| Compound | Symmetry | Method | Density [g/cm³] | Cohesive energy [eV/atom] | States at Fermi level [per eV per atom] |
|---|---|---|---|---|---|
| Ir2Ni2ReW | #11 | r2SCAN meta-GGA | 18.15 | 6.68 | 0.623 |